When SnIrS [P21/c] is calculated with HSE06 hybrid DFT, the computed band-gap energy is 0.75 eV.
When Na3Cu3Sb2 [R-3m] is calculated with HSE06 hybrid DFT, the computed minimum direct energy gap is 1.17 eV, the computed band gap including spin-orbit coupling is 0.69 eV and the computed smallest same-k valence-to-conduction gap with SOC is 1.03 eV.
We ran r2SCAN meta-GGA on CuAlF6 [R-3] and found that its mh* (ab plane) is 7.8 m₀ and its c-axis hole effective mass is 7.5 m₀.
When LaY7O12 [I2_12_12_1] is calculated with GW (G0W0@r2SCAN), the computed minimum direct energy gap is 6.00 eV, the quasiparticle renormalization factor Z at the VBM is 0.77, the quasiparticle weight at the conduction band minimum is 0.84, the computed band gap including spin-orbit coupling is 5.83 eV and the computed smallest same-k valence-to-conduction gap with SOC is 5.99 eV.